Computed values

PBE0-D3(BJ) on r2SCAN+rVV10 geometries predicts that the reaction Si-Si + H2S → Si-SH + H-Si of one molecule with one Si-Si bond in amorphous H12Si108 (a-Si:H, 10 at.% H) (one scissile bond of 2.35 Å, chosen for a low-energy TS, Si under attack linked to 4 Si, leaving-group Si linked to 4 Si at 99°, 104° and 119° to the scissile bond) (remark: barely checked against measurements; a learned potential made the glass; some cells of the glass have a lower form; probably about 0.2 eV too low, to judge by coupled cluster on molecules; the highest of 2 saddles) has a transition-state energy (relative to the free gas and the empty glass) of 0.21 eV.
rev-vdW-DF2 on r2SCAN+rVV10 geometries gives the reaction B-O + H2S → B-SH + H-O of one molecule with one B-O bond in Si28B6P4O75 model of BPSG with three B and two P for every 14 Si (at a representative 1.35 Å B–O bond, attacked B coordinated by 3 O, leaving O by 1 B and 1 Si, B–O–Si angle 142°) (remark: barely checked against measurements; the glass is a bond-switching model; probably about 0.2 eV too low, to judge by coupled cluster on molecules) a transition-state energy (relative to the free gas and the empty glass) of 1.78 eV and an activation barrier (from the molecule's lowest state beside the bond) of 1.86 eV.
PBE0-D3(BJ) on r2SCAN+rVV10 geometries predicts that the reaction Si-Si + HCl → Si-Cl + H-Si of one molecule with one Si-Si bond in amorphous SiO_x (x = 1.5) in a supercell of composition Si44O66 (single reaction site chosen for low ETS, 2.3 Å bond, first shell of attacked Si: 2 O and 2 Si, of leaving Si: 3 O and 1 Si, θ at the leaving atom = 107°, 108° and 116° relative to the bond) (remark: barely checked against measurements; the glass is a bond-switching model; other bonds change too; probably about 0.2 eV too low, to judge by coupled cluster on molecules) has a transition-state energy (relative to the free gas and the empty glass) of 0.86 eV and an activation barrier (from the molecule's lowest state beside the bond) of 1.25 eV.
r2SCAN on r2SCAN+rVV10 geometries gives the reaction Si-N + H2 → Si-H + H-N of one molecule with one Si-N bond in glassy Hf2Si2O5N2 (at one 1.74 Å bond picked as typical, with the attacked Si bonded to 1 O and 3 N, and the leaving N to 2 Si and 1 Hf at angles of 91° and 138° to the bond) (remark: barely checked against measurements; a learned potential made the glass; other bonds change too; probably about 0.2 eV too low, to judge by coupled cluster on molecules; the search is unsure in glasses with a metal; the attacked bond doesn't fully break) a transition-state energy (relative to the free gas and the empty glass) of 2.73 eV and an activation barrier (from the molecule's lowest state beside the bond) of 2.84 eV.
r2SCAN on r2SCAN+rVV10 geometries predicts that the reaction Si-O + CH3OH → Si-OCH3 + H-O of one molecule with one Si-O bond in organosilicate glass (SiCOH) with one methyl group to three Si (modelled as Si30C10O55H30) (at one 1.63 Å bond picked for a low product, with the attacked Si bonded to 3 O and 1 C, and the leaving O to 2 Si at an angle of 151° to the bond) (remark: barely checked against measurements; the glass is a bond-switching model; probably about 0.2 eV too low, to judge by coupled cluster on molecules) has a transition-state energy (relative to the free gas and the empty glass) of 1.27 eV and an activation barrier (from the molecule's lowest state beside the bond) of 1.15 eV.
PBE0-D3(BJ) on r2SCAN+rVV10 geometries gives the reaction La-O + CH3OH → La-OCH3 + H-O of one molecule with one La-O bond in glassy LaAlO3 (mean from a sample of 3 typical bonds) (remark: barely checked against measurements; a learned potential made the glass; probably about 0.2 eV too low, to judge by coupled cluster on molecules; the search is unsure in glasses with a metal; many such bonds gave no path; at some sites the attacked bond doesn't fully break; a higher saddle may lie on the way; at some sites it includes a lasting rearrangement of the glass) a transition-state energy (relative to the free gas and the empty glass) of 2.17 eV.
r2SCAN+rVV10 gives the reaction Al-O + H2 → Al-H + H-O of one molecule with one Al-O bond in glassy Al2SiO5 (minimum over the sampled bonds of this type) (remark: barely checked against measurements; a learned potential made the glass; probably about 0.2 eV too low, to judge by coupled cluster on molecules; the search is unsure in glasses with a metal) a transition-state energy (relative to the free gas and the empty glass) of 0.65 eV.
RPBE//r2SCAN+rVV10 gives the reaction NH2* + MeOH → OMe* + NH3 (surface group's replacement) on amorphous Si2N2O with 1.7 NH2, 3.4 OH and 3.4 NH per nm² (1.18 nm² cell) (remark: not checked against measurements; its edge-sharing tetrahedra may be unusually reactive; one patch of a glass that a learned potential made) a transition-state energy (relative to the separated reactants) of 1.15 eV and a reverse barrier (largest rise from a minimum to a saddle) of 1.31 eV.
r2SCAN+rVV10 gives the reaction O-H* + GaCl3 → O-GaCl2* + HCl (first ligand exchange) on hydroxylated rutile SnO2(110) at terminal and bridging OH coverages of 4.7 and 4.7 per nm² (slab model with a 1.29 nm² lateral cell) (remark: this method missed its lab check on barriers; a lower path may exist; sensitive to the slab's thickness) a transition-state energy (relative to the separated reactants) of -0.68 eV and a reverse barrier (from the adsorbed products) of 0.19 eV.
r2SCAN+rVV10 predicts that the reaction Si-N + CH3OH → Si-OCH3 + H-N of one molecule with one Si-N bond in amorphous SiOCN with 11% H (modelled as Si40O40N18C10H14) (at one 1.74 Å bond picked as typical, with the attacked Si bonded to 2 O and 2 N, and the leaving N to 3 Si at angles of 107° and 124° to the bond) (remark: barely checked against measurements; the glass is a bond-switching model; probably about 0.2 eV too low, to judge by coupled cluster on molecules) has a transition-state energy (relative to the free gas and the empty glass) of 1.73 eV and an activation barrier (from the molecule's lowest state beside the bond) of 2.51 eV.
rev-vdW-DF2 on r2SCAN+rVV10 geometries predicts that the reaction La-O + H2 → La-H + H-O of one molecule with one La-O bond in amorphous La2O3 (at one 2.31 Å bond picked as typical, with the attacked La bonded to 5 O, and the leaving O to 4 La at angles of 98°, 103° and 124° to the bond) (remark: barely checked against measurements; a learned potential made the glass; other bonds change too; probably about 0.2 eV too low, to judge by coupled cluster on molecules; the search is unsure in glasses with a metal; the attacked bond doesn't fully break) has a transition-state energy (relative to the free gas and the empty glass) of 0.85 eV and an activation barrier (from the molecule's lowest state beside the bond) of 0.22 eV.
rev-vdW-DF2 on r2SCAN+rVV10 geometries predicts that the reaction Zn-O + H2 → Zn-H + H-O of one molecule with one Zn-O bond in glassy InGaZnO4 (at one typical 2.05 Å bond of the attacked ZnO5 unit, leaving-group O attached to 2 In and 2 Zn, its other bonds at 94°, 101° and 118° to this one) (remark: barely checked against measurements; a learned potential made the glass; probably about 0.2 eV too low, to judge by coupled cluster on molecules; the search is unsure in glasses with a metal; reducing the cations instead may be far more favourable) has a transition-state energy (relative to the free gas and the empty glass) of 1.71 eV and an activation barrier (from the molecule's lowest state beside the bond) of 0.45 eV.
rev-vdW-DF2//r2SCAN+rVV10 predicts that the reaction O-H* + TiCp2Cl2 → O-Ti(C5H5)2Cl* + HCl (first ligand exchange) on anatase TiO2(001) ALD starting surface with 4.7 terminal hydroxyls (OH) per nm² (slab model with a 1.28 nm² lateral cell) (remark: r2SCAN+rVV10 missed its lab check on barriers; a lower path may exist) has a transition-state energy (relative to the separated reactants) of 0.31 eV and a reverse barrier (from an intermediate) of 1.25 eV.
PBE0-D3(BJ) on r2SCAN+rVV10 geometries gives the reaction Si-O + NH3 → Si-NH2 + H-O of one molecule with one Si-O bond in densified SiO2 glass (one typical bond, r = 1.61 Å, θ(Si–O–Si) = 148°, nearest neighbors of attacked Si: 4 O, of leaving O: 2 Si) (remark: barely checked against measurements; the glass is a bond-switching model; probably about 0.2 eV too low, to judge by coupled cluster on molecules; a higher saddle may lie on the way) a transition-state energy (relative to the free gas and the empty glass) of 2.42 eV and an activation barrier (from the molecule's lowest state beside the bond) of 2.53 eV.
PBE0-D3(BJ) on r2SCAN+rVV10 geometries predicts that the reaction Si-O + CH3OH → Si-OCH3 + H-O of one molecule with one Si-O bond in amorphous SiO2 with one OH group to six Si (modelled as Si36O75H6) (at one 1.63 Å bond picked for a low transition state, with the attacked Si bonded to 4 O, and the leaving O to 2 Si at an angle of 138° to the bond) (remark: barely checked against measurements; the glass is a bond-switching model; probably about 0.2 eV too low, to judge by coupled cluster on molecules) has a transition-state energy (relative to the free gas and the empty glass) of 0.17 eV and an activation barrier (from the molecule's lowest state beside the bond) of 0.74 eV.
HSE06-D3(BJ)//r2SCAN+rVV10 with a ωB97M-V cluster correction predicts that the etch step (*Si)Si(OH)3 + H(g) → *Si• + SiH(OH)3(g) (H• breaking the last Si-Si back bond) on Si(111):H (1 H per top Si) (simulation box with 1.15 nm² in-plane area) (remark: r2SCAN+rVV10 missed its lab check on barriers; a lower path may exist; a state is metallic, and so sensitive to the k-mesh; its electronic state is in doubt; semilocal DFT tends to lower or remove radicals' barriers) has a transition-state energy (relative to the separated reactants) of 0.93 eV.